Simulation summary

α-cristobalite SiO2(101) with 4.9 Si-H per nm², etch step (*O)3SiH + HF(g) + NH3(g) → (*O)2SiHF + *OH + NH3(g) (HF breaking the Si-O back bond, with NH3 as the proton's relay), supercell cross-section 1.63 nm²
functional: rev-vdW-DF2//r²SCAN+rVV10
remark: not checked against measurements; a better way to the gas may need less
desorption energy of the gaseous product: 0.60 eV